Simulation summary

[ωB97M-V/C-PCM//B3LYP-D4 with no outer waters] [TaCl₅(H₂O)] + Cl⁻ = [TaCl₆]⁻ + H₂O in water (remark: the same calculation in ωB97M-V/SMD missed its lab check): log10 of the stability constant at 25 °C = 8.3
[LAK on r²SCAN geometries] InGaZnO₄ (amorphous, low density, 4.75 g/cm³), O atom (bonded to 2 Ga and 1 Zn at 1.80 to 2.03 Å), defect-free, quenched sample 6 (remark: such values missed their lab check; a learned potential made the glass; the sign means little, as η is near 1): NQCC C_Q for ¹⁷O = 3.64 MHz
[r²SCAN+rVV10] interstitial atom of S sitting inside the free-standing GaS monolayer (remark: one charge is never the lowest in HSE06 (negative U); such values missed their lab check): charge-state transition level (+1/+2) referenced to the VBM = -0.56 eV, charge-state transition level (+1/+2) under the CBM = 3.36 eV, position of the +2/+1 defect transition level relative to E_vac = -7.05 eV, charge-state transition level (0/+1) referenced to the VBM = -0.25 eV, donor ionization energy (0/+1) = 3.06 eV, position of the +1/0 defect transition level relative to E_vac = -6.75 eV
[r²SCAN+rVV10//rev-vdW-DF2] bond scission of adsorbed CCH₂CH₂C that gives CCH₂CHC* and H* on ruthenium (0001) (remark: the same calculation in rev-vdW-DF2 missed its lab check): activation energy from the adsorbed reactant = 0.45 eV
[ωB97M-V//ωB97X-D3(BJ)] reaction IrO₂Cl(g) → IrOCl(g) + O(g) (remark: not checked against measurements): bond dissociation energy D_0 = 4.56 eV
[ωB97M-V/SMD//B3LYP-D4 with no outer waters] [Cu(C₂O₄)₂(H₂O)]²⁻ anion in water, square pyramidal, doublet, ligand bound by 4 carboxyl O; ligand, in any protonation state: oxalate: IAO-derived charge on the copper atom = 1.40 e, mean intrinsic atomic orbital charge per oxalate ligand = -1.71 e, aqua ligand charge (IAO) = 0.03 e, highest IAO charge on any H atom = 0.421 e, Cu atomic spin density = 0.73
[r²SCAN+rVV10] halite-type ZnO with calcium replacing 50% of the host cations, stress-free, one quasi-random Zn24Ca24O48 cell: average volume per cation = 23.45 Å³
[rev-vdW-DF2] reaction AlCl* → Al* + Cl* on Al-terminated θ-CuAl2(001) (remark: this method missed its lab check): activation energy from the adsorbed reactant = 0.14 eV, apparent activation energy relative to the gas-phase reactant = -1.55 eV
[HSE06-D3//r²SCAN+rVV10] HfCl4 adsorbed on α-quartz SiO2(10-10) with 7.6 vicinal silanols per nm², coverage 0.76 per nm², intact (remark: the same calculation in r2SCAN+rVV10 missed its lab check): electronic adsorption energy ΔE_ads, exothermic negative = -1.08 eV
[r2SCAN] cubic zinc-blende GaN with 8.33% of the cations substituted by In, stress-free, one quasi-random Ga44In4N48 cell (remark: not checked against measurements): energy above the wurtzite phase = 14.4 meV per formula unit
[PBEsol] bare Si(100), with buckled dimers (p(2×2)), band of the symmetric Si-C stretch of CH3 bonded to Si (one mode per cell) at the reacting site after the step SiMe3Cl → SiMe3* + Cl*, 1.2 nm² cell (remark: not checked against measurements; the product may have lower forms; rough, from few k-points): total in-plane IR intensity per cell (both components added) = 16 km/mol
[PBEsol ΔSCF on r²SCAN+rVV10 geometries] clean monoclinic HfO₂(-111) slab, surface Hf atom (bonded to 6 O, and to Xe of the adsorbate; 1.2 Å below the adsorbate-free surface's top heavy atom) beside reacted XeF2 (split into Xe (on Hf) and 2 × F (on Hf)), coverage 0.76 per nm² (remark: its lab check passed, but had no case like this; other products may be lower; less sure for a transition metal in a compound): hafnium 4f7/2 core-electron binding energy shift (ΔCEBE) from the same level in the substrate = 0.18 eV
[PBEsol] W self-diffusion along the Σ13 (510)[001] symmetric tilt grain boundary in bcc W (remark: the same calculation in r2SCAN missed its lab check): W monovacancy formation energy = 1.71 eV, E_f(W_i) = 1.89 eV
[r2SCAN] heavily phosphorus-doped germanium (Fd-3m, 3.12% of sites substituted, 1.4×10²¹ cm⁻³), periodic array of neutral dopants, at the undoped r2SCAN lattice, no spin-orbit coupling, conduction band edge taken at L (remark: not checked against measurements): ε_F − ε_c for rigid undoped-host bands at matched electron concentration = 0.530 eV, DOS at the Fermi level in the rigid-band approximation (undoped host, same electron density) = 7.2e+21 per eV per cm³
[r²SCAN-D4//ωB97X-D3(BJ)] the gas-phase dissociative ionization e⁻ + hfac → CF3C(O)CHCO + CF3⁺ + 2 e⁻, parent molecule: the neutral radical of the hexafluoroacetylacetonato ligand (remark: not checked against measurements): thermodynamic energy threshold E_thr at 0 K = 9.98 eV
[r²SCAN+rVV10] fluorinated (111) surface of cubic bixbyite In₂O₃, 3.4 F atoms/nm², ligand transfer F* + SiHCl(CH3)2 → Cl* + SiHF(CH3)2, which hands Cl to a top In atom (originally bonded to 3 O and 3 F), 1.78 nm² cell (remark: not checked against measurements): pre-reaction adsorption energy, negative for a bound state = -0.51 eV, ΔE (separated reactants → separated products) = -0.78 eV, energy change from the separated reactants to the products as adsorbed, desorption not included = -1.44 eV, reaction energy of the product desorption step = 0.66 eV
[PBE0-D3(BJ) on r²SCAN+rVV10 geometries] glassy Al₂SiO₅, reaction Al-O + H2O → Al-OH + H-O of one molecule with one Al-O bond, at one 1.92 Å bond picked for a low transition state, with the attacked Al bonded to 5 O, and the leaving O to 3 Al at angles of 124° and 127° to the bond (remark: a learned potential made the glass): computed HOMO–LUMO gap at Γ of the initial molecule-free cell = 6.62 eV, computed Γ–Γ gap of the periodic cell at the reactant-complex geometry = 6.62 eV, computed Γ-point band gap of the product supercell = 6.78 eV
[PBEsol] Mo (Im-3m), step along [0-11] (that of faces tilted towards (100)) on the (211) surface, unreconstructed, one layer high, from the vicinal (12 5 5) surface with terraces 15.3 Å wide, mean over the Mo atoms with 12 neighbours within 3.25 Å: displacement Δz from the ideal bulk site along the outward normal of the vicinal surface = 0.02 Å, average relative bond-length change Δd/d_bulk = -0.9 %, mean energy of the filled d states (E_F set to zero) = -2.59 eV
[r²SCAN+rVV10] glassy As₂Se₃, reaction As-As + H2O → As-OH + H-As of one molecule with one As-As bond, at one 2.57 Å bond picked for a low transition state and for a low product, with the attacked As bonded to 2 Se and 1 As, and the leaving As to 2 Se and 1 As at angles of 97° and 98° to the bond, in the product (remark: a learned potential made the glass): interatomic distance between the attacked and leaving arsenic atoms = 4.01 Å, distance between the attacked As and the O of the molecule = 1.82 Å, distance between the O of the molecule and the transferred H = 4.41 Å, distance of the transferred hydrogen atom from the leaving arsenic atom = 1.53 Å
[transition-state theory on HSE06-D3(BJ)//r²SCAN+rVV10] a-Si₃N₄ with an areal density of 4.3 per nm² for NH₂ and 4.3 per nm² for NH, reaction N-H* + RuCp2 → N-Ru(C5H5)* + CpH (RuCp2 = bis(cyclopentadienyl)ruthenium) at a full inhibitor layer of acetylacetone (enol) (bound by Hacac + NH2* → C5H7O2* + NH3; 3.4 per nm²), less one molecule per cell,, 1.16 nm² cell, gas at 10 Pa (remark: not checked against measurements; its edge-sharing tetrahedra may be unusually reactive; one patch of a glass that a learned potential made; the slab has a lower form; with estimated vibrations): log₁₀ of the net reaction rate per surface site (s⁻¹) at 150 °C, side reactions ignored = -39.8, log₁₀ of the net reaction rate per surface site (s⁻¹) at 250 °C, side reactions ignored = -32.3, log₁₀ of the net reaction rate per surface site (s⁻¹) at 350 °C, side reactions ignored = -27.2
[optB88-vdW on rev-vdW-DF2 geometries] clean copper (111) surface, ordered monolayer of the phosphonic acid C6H7O3P (R-PO(OH)2 → RPO3H* + ½ H2, R = phenyl), 4.55 molecules per nm², 2 per cell (remark: not checked against measurements; noisy by about 0.05 eV): work function Φ of the uncoated substrate = 5.09 eV
[r²SCAN+rVV10] EtNH2 adsorbed on bare Ir(111), coverage 0.98 per nm², intact (remark: this method missed its lab check): electronic adsorption energy ΔE_ads, exothermic negative = -1.73 eV
[r²SCAN+rVV10//rev-vdW-DF2] reaction MoOCl4(g) + 4 SiHCl3(g) + 3 H2(g) → MoSi2(s) + SiCl4(g) + SiCl3OH(g) + 9 HCl(g) (remark: this method missed its lab check, putting depositions too far uphill): reaction energy without zero-point or thermal corrections = 2.18 eV, free energy change of the reaction at 200 °C, 1 bar of each gas = 0.35 eV, free energy change of the reaction at 300 °C, 1 bar of each gas = -0.04 eV, free energy change of the reaction at 400 °C, 1 bar of each gas = -0.43 eV
[optB88-vdW//rev-vdW-DF2] bond-breaking step CH₃OH* → CH₃O* + hydrogen adatom on rhodium (111) with a preadsorbed CO density of 6.0 nm⁻², 1.01 nm² cell (remark: not checked against measurements): Δ_rE for separately adsorbed species = 0.07 eV
[RPBE + a wind-force scattering model] orthorhombic Ru₂Si (Pnma), hop of a host Si atom into an adjacent Si vacancy, 3.47 Å jump with fractional vector -0.5, 0, -0.3 (remark: the same calculation in r2SCAN missed its lab check; its sign is often wrong in transition metals): electron-wind parameter K = ρZ_wind for I ∥ jump vector, counted negative when the wind drives the atom along the electron flow = 136 uOhm cm
[r²SCAN+rVV10] M-phase (P21/c) Hf₀.₅Zr₀.₅O₂ (011) film with 8 layers of metal ions and vacuum on both sides, Hf and Zr in alternate planes, with 2 × (O replaced by 2 F) on each face per 38 Å² cell (remark: not checked against measurements): specific surface energy (mean of both faces, relative to the crystal and free HF and H2O at 0 K) = -0.35 J m-2, formation energy relative to bulk monoclinic P21/c and gas-phase HF and H₂O at 0 K = -101.6 meV per cation, surface reaction energy for HF on the bare film, per O swapped for 2 F with H₂O eliminated (negative if downhill) = -2.622 eV, absolute difference in E_vac between the top and bottom surfaces = 0.01 eV, ionization potential change ΔI compared with the bare slab (bulk valence band top to vacuum level, both faces averaged) = 3.34 eV
[PBEsol + non-self-consistent spin-orbit coupling on rescaled r²SCAN geometries] hexagonal MoP (molybdenum phosphide) (P-6m2), freestanding 1.75-nm-thick (0001)-oriented thin film, 11 atomic layers, both faces Mo-terminated, with 5.5 H atoms/nm² adsorbed in an ordered layer on the top face, 300 K, current along [11-20] (remark: not checked against measurements): ballistic conductance per width G/W at -0.2 eV relative to the Fermi level = 12.8 G₀/nm, ballistic conductance per width G/W at -0.1 eV relative to the Fermi level = 11.9 G₀/nm, ballistic conductance per width G/W at +0.1 eV relative to the Fermi level = 11.5 G₀/nm, ballistic conductance per width G/W at +0.2 eV relative to the Fermi level = 11.8 G₀/nm
[r²SCAN+rVV10] zb-AlN with 12.5% of the cations replaced by Zn and 4.17% of the N sites left vacant for charge compensation, stress-free, one quasi-random Al42Zn6N46 cell: ECN of Al = 3.9, mean bond length of aluminum atoms = 1.884 Å, ECN of Zn = 3.3, mean bond length of zinc atoms = 1.970 Å, ECN of N = 3.9, mean bond length of nitrogen atoms = 1.892 Å
[ωB97X-D3(BJ)] abstraction reaction NbCl₅ + H → NbCl₄ + HCl in the gas phase: ΔS_r(T = 298 K, P = 1 bar) = 57.8 J/(mol K), ΔZPE_rxn = 13.0 kJ mol⁻¹
[HSE06 on r²SCAN geometries] amorphous indium-gallium oxide (1:5 In:Ga), O atom (bonded to 3 Ga at 1.80 to 1.94 Å), defect-free, quenched sample 2 (remark: such values missed their lab check; a learned potential made the glass): NQCC C_Q for ¹⁷O = 5.16 MHz
[HSE06 on r²SCAN+rVV10 geometries] Hf₀.₅Zr₀.₅O₂:Ca (3.12 cat%) in the monoclinic P21/c phase with compensating V_O on 1.56% of sites, clamped to the polar phase's (001) plane at -3% biaxial strain, in its own lowest orientation, one quasi-random Zr16Hf15CaO63 cell (remark: not checked against measurements): computed bandgap (counting any defect levels) = 5.28 eV
[r2SCAN] orthorhombic TiSi (titanium monosilicide) (Pnma), freestanding 0.91-nm-thick (010)-oriented thin film, 5 atomic layers, 300 K, current along [001] (remark: not checked against measurements; very sensitive to the Fermi level): ballistic conductance per unit width = 1.83 G₀/nm, ballistic conductance normalised to cross-sectional area = 0.156 ×10¹⁵ S/m², ballistic conductance per unit area relative to bulk = 0.674, σ/σ_bulk (same constant τ) = 0.350